Simulation summary

Q: What does r2SCAN give for AuPb3 (space group Pm-3m)?
A: The net moment is 0.00 μB per atom.

Q: What does HSE06 with spin-orbit coupling where it matters, averaged at 300 K give for Ag2BeSnSe4 (space group I-4) (carriers: holes)?
A: The mean hole mass in HSE06 is 0.68 mₑ.

Task: estimate the derived from AMSET without the carriers' screening of phonons (r²SCAN's bands fitted to HSE06's, with spin-orbit coupling), and from the phonons' Boltzmann equation (r²SCAN) result for monoclinic Cu2SiS3 (space group Cc).
Answer: peak figure of merit with holes at 600 K for the lattice scaled from 300 K 0.447

Task: estimate the r²SCAN+rVV10 result for Bi2Te3-type indium(III) telluride.
Answer: bulk modulus 35 GPa

Task: estimate the r2SCAN result for Zr8O3N (space group P2/m) (temperature: 300) (remark: without scattering by electrons; metallic, and in good metals electrons carry most of the heat; the lattice part leaves out scattering by electrons, so may be too high).
Answer: lattice thermal conductivity in its best direction at 300 K by the Boltzmann equation in r2SCAN 20.99 W/(m K), mean lattice thermal conductivity with one isotope of each element at 300 K by the Boltzmann equation in r2SCAN 21.21 W/(m K), lattice thermal conductivity along a at 300 K by the Boltzmann equation in r2SCAN 19.71 W/(m K), lattice thermal conductivity along b at 300 K by the Boltzmann equation in r2SCAN 20.99 W/(m K) and lattice thermal conductivity along c at 300 K by the Boltzmann equation in r2SCAN 16.76 W/(m K)

Task: estimate the r2SCAN result for SrGeSe2 (space group Pmc21).
Answer: bulk modulus 40 GPa

Q: What does r²SCAN+rVV10, harmonic give for DyInO3 (space group Pnma)?
A: The lowest optical phonon at Γ (negative if imaginary) by r2SCAN is 28 cm⁻¹, the highest phonon at Γ without the LO shift by r2SCAN is 639 cm⁻¹, the lowest phonon among the waves that double the cell (negative if imaginary) by r2SCAN is -24 cm⁻¹, the most imaginary phonon (negative, or 0 if there is none) by r2SCAN is -24 cm⁻¹ and the top of the phonon spectrum by r2SCAN is 665 cm⁻¹.

Q: What does r2SCAN give for TbV2Fe10 (space group Immm)?
A: The bulk modulus is 134 GPa.

Q: What does r2SCAN give for the (001) Cd3MnTe4 surface (space group I-42m)?
A: The surface energy is 0.36 J/m².

Q: What does rev-vdW-DF2 give for Ba2PtGa (space group R3m)?
A: The volume is 37.0 Å³ per atom.

Q: What does r2SCAN give for NbV2B6 (space group P6/mmm)?
A: The density is 5.81 g/cm³, the energy above competing phases is 12 meV/atom, the cohesive energy is 6.64 eV/atom and the states at Fermi level is 0.37 per eV per atom.

Q: What does r2SCAN give for SrMgGa4 (space group P6/mmm)?
A: The spin polarisation of the current, negative for the minority spin is 0.00 %, the lowest plasma frequency of any direction is 4.69 eV, the highest plasma frequency of any direction is 7.32 eV, the resistivity times mean free path is 11.1 10⁻¹⁶ Ω m², the resistivity times mean free path, along the best axis is 9.3 10⁻¹⁶ Ω m² and the resistivity times mean free path, along the worst axis is 17.8 10⁻¹⁶ Ω m².

Task: estimate the PBEsol, harmonic result for Pt4Cu3Ge (space group I4/mmm).
Answer: lowest optical phonon at Γ (negative if imaginary) by PBEsol 78 cm⁻¹, highest phonon at Γ without the LO shift by PBEsol 227 cm⁻¹, lowest phonon among the waves that double the cell (negative if imaginary) by PBEsol -23 cm⁻¹, most imaginary phonon (negative, or 0 if there is none) by PBEsol -23 cm⁻¹ and top of the phonon spectrum by PBEsol 237 cm⁻¹

Task: estimate the an optimally tuned hybrid (PBE-based, with a spin-orbit correction) result for Ag2HgSiSe2S2 (space group C2).
Answer: computed excess of the least direct gap over the band gap, by the optimally tuned hybrid 0.13 eV

Task: estimate the r²SCANh result for In2GeTe (space group I-42d).
Answer: net moment 0.00 μB per atom

Q: What does Boltzmann equation in r²SCAN+rVV10, with Hg's mass set to 112.4 give for ordered Hg0.25Cd0.75S (space group P-43m) (temperature: 300, mass of: Hg, mass: 112.4)?
A: The mean lattice thermal conductivity at 300 K by the Boltzmann equation in r2SCAN, with one element's mass changed is 2.59 W/(m K), the lattice thermal conductivity in its best direction at 300 K by the Boltzmann equation in r2SCAN, with one element's mass changed is 2.59 W/(m K), the lattice thermal conductivity in its worst direction at 300 K by the Boltzmann equation in r2SCAN, with one element's mass changed is 2.59 W/(m K), the ratio of the best direction's lattice thermal conductivity to the worst's at 300 K by the Boltzmann equation in r2SCAN, with one element's mass changed is 1.00, the mean lattice thermal conductivity with one isotope of each element at 300 K by the Boltzmann equation in r2SCAN, with one element's mass changed is 2.62 W/(m K) and the mean width of the phonons, as a share of their frequency, at 300 K by the Boltzmann equation in r2SCAN, with one element's mass changed is 2.24 %.

Q: What does r2SCAN give for Fe4Ni15Ge (space group P4/mmm)?
A: The density is 8.96 g/cm³, the energy above competing phases is 7 meV/atom, the cohesive energy is 4.76 eV/atom and the states at Fermi level is 0.60 per eV per atom.

Task: estimate the HSE06 result for Na3MoN3 (space group Cc).
Answer: computed band gap 2.55 eV

Task: estimate the r2SCAN result for rock-salt strontium oxide.
Answer: lattice thermal conductivity in its best direction at 300 K by the Boltzmann equation in r2SCAN 13.44 W/(m K) and rise in the lattice thermal conductivity in r2SCAN at 300 K with one isotope of each element 0.34 %

Task: estimate the r²SCAN+rVV10 result for InSb2Te (space group P-3m1).
Answer: net moment 0.00 μB per atom

Q: What does r2SCAN give for the (001) Sc5P4Se surface (space group I4/m)?
A: The surface energy is 0.75 J/m².

Q: What does r²SCAN+D4 give for Cd2O(OH)2 (space group P-3m1)?
A: The computed band gap is 1.29 eV.

Q: What does r2SCAN give for La3SnO (space group Pm-3m)?
A: The bulk modulus is 75 GPa.

Task: estimate the r2SCAN result for PtSeO4 (space group C2/c).
Answer: density 5.79 g/cm³, energy above competing phases 229 meV/atom and cohesive energy 3.73 eV/atom

Task: estimate the r²SCAN+rVV10 result for Nd2CdO2Se2 (space group P42/nmc).
Answer: energy of formation -2.60 eV per atom

Q: What does r2SCAN give for Ni3RhSi4 (space group P21/m)?
A: The density is 6.53 g/cm³, the energy above competing phases is 2 meV/atom, the cohesive energy is 5.31 eV/atom and the states at Fermi level is 0.25 per eV per atom.

Task: estimate the r2SCAN result for NaGaS2 (space group I-42d).
Answer: density 2.86 g/cm³, energy above competing phases -32 meV/atom and cohesive energy 3.59 eV/atom

Task: estimate the strained cells' levels (r²SCAN, without spin-orbit coupling) result for chalcopyrite silver indium sulfide (space group I-42d) (temperature: 600, bands: hse06, carriers: electrons, doping: 19).
Answer: electrons' deformation potential 4.1 eV

Q: What does TASK give for CsSb2F7 (space group C2/c)?
A: The computed excess of the least direct gap over the band gap in TASK is 0.03 eV.

Task: estimate the r2SCAN result for the (21-30) Zr5CuBi3 surface (space group P63/mcm).
Answer: surface energy 1.18 J/m²

Task: estimate the G0W0 from r²SCAN result for Ni2Se3 (space group P-31c).
Answer: lifetime of electrons at 2 eV by G0W0 2.3 fs, inelastic mean free path of electrons at 2 eV by G0W0 0.6 nm, inelastic mean free path of electrons at 5 eV by G0W0 1.5 nm, lifetime of holes at 2 eV by G0W0 4.7 fs and inelastic mean free path of holes at 2 eV by G0W0 0.4 nm

Q: What does r2SCAN give for ScFe3Si2 (space group P6/mmm)?
A: The bulk modulus is 151 GPa.